First-principles data

Compound & Symmetry & Case & Functional & Result \\
\hline
HfAuAl & P63/mmc & - & r2SCAN+rVV10 & electric field gradient Vzz at the Al site 3.80 10²¹ V/m²; field-gradient asymmetry (Vxx − Vyy)/Vzz at the Al nucleus 0.00; max. ν_NQR(²⁷Al) 4.05 MHz \\
La2ZnAl3 & R-3m & - & r2SCAN+rVV10 & electric field gradient Vzz at the Al site 1.68 10²¹ V/m²; field-gradient asymmetry (Vxx − Vyy)/Vzz at the Al nucleus 0.06; max. ν_NQR(²⁷Al) 1.78 MHz \\
K2GaAlSi2 & P-6m2 & - & r2SCAN+rVV10 & electric field gradient Vzz at the Al site 5.51 10²¹ V/m²; field-gradient asymmetry (Vxx − Vyy)/Vzz at the Al nucleus 0.00; max. ν_NQR(²⁷Al) 5.86 MHz; ²⁷Al QCC 19.55 MHz \\
Na2GaAlSi2 & P-6m2 & - & r2SCAN+rVV10 & electric field gradient Vzz at the Al site 6.01 10²¹ V/m²; field-gradient asymmetry (Vxx − Vyy)/Vzz at the Al nucleus 0.00; max. ν_NQR(²⁷Al) 6.39 MHz; ²⁷Al QCC 21.31 MHz \\
Lu3Al & P-62m & element: Al & GGA-PBE & electric field gradient Vzz at the Al site 2.81 10²¹ V/m²; field-gradient asymmetry (Vxx − Vyy)/Vzz at the Al nucleus 0.00; ²⁷Al QCC 9.97 MHz; max. ν_NQR(²⁷Al) 2.99 MHz \\
NaAu2Al & P63/mmc & - & r2SCAN+rVV10 & electric field gradient Vzz at the Al site 3.45 10²¹ V/m²; field-gradient asymmetry (Vxx − Vyy)/Vzz at the Al nucleus 0.00; max. ν_NQR(²⁷Al) 3.67 MHz \\